{"formula": "an O vacancy with 2 Y in place of 2 Hf beside it near the interface of monoclinic HfO2(001) on amorphous SiO2", "case": "0.2 Å into the monoclinic HfO2 from interface 1", "xc": "TASK", "remark": "one site in one model; one charge is only metastable; the defect moves or rebonds away from this site; involves a charge at which the stack's own anions bond to each other; the same calculation in HSE06 missed its lab check", "(+2/0) charge transition level above the VBM of monoclinic HfO₂ [eV]": -0.05}